Simulation summary

inward diffusion of C at the Ru(10-11) surface, 1.5 C atoms/nm², from its most stable site on the surface to that up to 2.15 Å deep
functional: r²SCAN+rVV10 on rescaled rev-vdW-DF2 geometries
remark: the same calculation in rev-vdW-DF2 missed its lab check
energy barrier for the entire pathway, neglecting zero-point vibrational energy: 1.76 eV

Cl-terminated α-cristobalite SiO₂(101) (4.9 Cl nm⁻²), etch step (*O)3SiCl + HF(g) + NH3(g) → (*O)2SiClF + *OH + NH3(g) (HF breaking the Si-O back bond, with NH3 as the proton's relay), lateral cell size: 1.63 nm²
functional: RPBE//r²SCAN+rVV10
remark: r2SCAN+rVV10 missed its lab check on barriers; a better way to the gas may need less
ΔE_overall (maximum of later-state minus earlier-state energy, incl. desorption): 1.03 eV